First-principles data

| compound | symmetry | case | method | remark | formation energy [eV/atom] |
|---|---|---|---|---|---|
| Ba2ZrTiO6 | No. 99 | - | WC | doubtful: it includes the strain energy of another functional's geometry | -3.50 |
| MgHg3S4 | Amm2 | - | SCAN | doubtful: it includes the strain energy of another functional's geometry | -0.58 |
| LaAu3GeAl | No. 10 | - | DFT (PBEsol) | doubtful: it includes the strain energy of another functional's geometry | -0.58 |
| Ge2SbGaSe5 | No. 156 | - | DFT-LDA | doubtful: it includes the strain energy of another functional's geometry | -0.28 |
| Hg2SSe | Cm | - | SCAN | doubtful: it includes the strain energy of another functional's geometry | -0.17 |
| Zn2AsBr | No. 160 | - | MACE-MPA-0 (machine-learned potential) | - | -0.41 |
| Sn5S3Te2 | No. 139 | - | DFT-LDA | - | -0.37 |
| Pb2Cd3S4Se | Imm2 | - | PET-OMat-S (machine-learned potential) | - | -0.52 |
| cubic double perovskite Sr2MnMoO6 | - | - | DFT (r2SCAN) | - | -2.66 |
| Si4GeSn3 | No. 3 | - | DFT-LDA | doubtful: it includes the strain energy of another functional's geometry | 0.13 |
| CrRuO3 | R3c | - | vdW-DF-cx | not the ground state | -1.53 |
| cadmium chloride (CdCl2) | - | isolated sheet | PET-MAD-S 1.6 (machine-learned potential) | - | -1.37 |
| Mg2GeSiN4 | No. 7 | - | MACE-MPA-0 (machine-learned potential) | - | -0.95 |
| bismuth antimonide (BiSb) | No. 225 | - | DFT (PBEsol) | - | 0.03 |
| ErNiP | P63/mmc | - | DFT (PBE) | - | -1.23 |
| In4P2AsSb | No. 8 | - | DFT (r2SCAN) | doubtful: it includes the strain energy of another functional's geometry | -0.31 |
| W2S3Te | No. 156 | - | MACE-MPA-0 (machine-learned potential) | doubtful: it includes the strain energy of another functional's geometry | -0.56 |
| ZrCrN2 | No. 187 | - | revPBE | not the ground state; doubtful: it includes the strain energy of another functional's geometry | -0.84 |
| LaLuNb2O8 | No. 82 | - | SevenNet-l3i5+D3(BJ) (machine-learned potential) | - | -3.13 |
| Li8TiGeO8 | Amm2 | - | DFT-LDA | doubtful: it includes the strain energy of another functional's geometry | -2.41 |
| Al2PSb | No. 156 | - | PET-OMAD-S (machine-learned potential) | - | -0.27 |
| Ga3Nb3N8 | Pm | - | DFT (PBE) | - | -0.57 |
| SnGe3 | No. 186 | - | DFT (PBE) | - | 0.05 |
| TiReS3Se | No. 156 | - | PBE+D3(BJ) | - | -0.77 |
| LuGaO3 | No. 185 | - | SevenNet-l3i5 (machine-learned potential) | - | -2.80 |
| SnZnO2 | No. 74 | - | rev-vdW-DF2 | - | -1.29 |
| Ni2InSb | No. 51 | - | DFT (PBE) | - | -0.20 |
| AgZr2 | No. 65 | - | DFT (PBE) | - | 0.05 |
| 2H-vanadium diselenide | - | - | PBE+D3(BJ) | - | -0.69 |
| CuInSi | No. 107 | - | PET-OMAD-S (machine-learned potential) | doubtful: it includes the strain energy of another functional's geometry | 0.22 |
| AuScSe2 | No. 156 | - | PET-MAD-S 1.6 (machine-learned potential) | - | -1.05 |
| HfTiN2 | No. 12 | - | PET-MAD-S 1.6 (machine-learned potential) | - | -1.95 |